## plutonium technetium boride PuTcB₄ (No. 55)
r2SCAN meta-GGA results
D(E_F) with spin-orbit interaction: 0.51 per eV per atom

## rubidium americium sulfide RbAmS₂ (No. 194)
r2SCAN+rVV10 results
D(E_F) with spin-orbit interaction: 0.59 per eV per atom

## Ag-Zn-Bi compound Ag₆Zn₆Bi (No. 71)
r2SCAN meta-GGA results
D(E_F) with spin-orbit interaction: 0.26 per eV per atom

## Ti8Pt7Al15 (Imm2)
r2SCAN meta-GGA results
D(E_F) with spin-orbit interaction: 0.14 per eV per atom
E_coh with spin-orbit coupling: 5.11 eV per atom

## Ni24Ir5 (I-43m)
r2SCAN meta-GGA results
D(E_F) with spin-orbit interaction: 0.93 per eV per atom
E_coh with spin-orbit coupling: 4.81 eV per atom

## Ti4TaNb2 (P-1)
r2SCAN meta-GGA results
D(E_F) with spin-orbit interaction: 1.42 per eV per atom
E_coh with spin-orbit coupling: 5.49 eV per atom

## barium gold antimonide BaAu₉Sb₂ (No. 166)
r2SCAN meta-GGA results
D(E_F) with spin-orbit interaction: 0.34 per eV per atom

## scandium rhodium antimonide ScRh₂Sb (No. 123)
r2SCAN meta-GGA results
D(E_F) with spin-orbit interaction: 0.75 per eV per atom

## La-Ga-Sn compound La₃Ga₂Sn₂ (No. 71)
r2SCAN meta-GGA results
D(E_F) with spin-orbit interaction: 0.48 per eV per atom

## Mg-Zn-Sn compound MgZn₄Sn (No. 216)
r2SCAN meta-GGA results
D(E_F) with spin-orbit interaction: 0.32 per eV per atom

## Ta-Co-Ir compound TaCoIr (No. 194)
r2SCAN meta-GGA results
D(E_F) with spin-orbit interaction: 0.58 per eV per atom
E_coh with spin-orbit coupling: 6.62 eV per atom

## Gd-Ag-Sn compound GdAgSn (No. 186)
r2SCAN meta-GGA results
D(E_F) with spin-orbit interaction: 0.12 per eV per atom